Calculated properties

DFT-HSE06 predicts that the (101) surface plane of BeAl<sub>2</sub>SiN<sub>4</sub> (space group I-42m, #121) (terminated by half a layer of Be over N, from the bulk band edges) has an ionization energy of 7.0 eV.
DFT-HSE06 predicts that a native Ca interstitial (Ca<sub>i</sub>) in Ca<sub>3</sub>B<sub>2</sub>N<sub>4</sub> (space group Pnnm, #58) (remark: further charges may be stable) has a transition level above valence band (+2/+1) of 3.45 eV, a transition level below conduction band (+2/+1) of 0.12 eV, a transition level above valence band (+1/0) of 3.54 eV and a transition level below conduction band (+1/0) of 0.03 eV.
r²SCAN with HSE06 band edges predicts that a missing N atom (VN) in BaSi<sub>6</sub>ON<sub>8</sub> (space group Imm2, #44) (Wyckoff site 4c, atomic coordinates 0.23, 0, 0.44) (remark: further charges may be stable) has a transition level above valence band (-2/-3) of 5.38 eV and a transition level below conduction band (-2/-3) of 0.25 eV.
DFT-HSE06 predicts that the (110) surface plane of LaNiBi (space group F-43m, #216) (terminated by LaNiBi over LaNiBi, from the bulk band edges) has an ionization energy of 3.5 eV.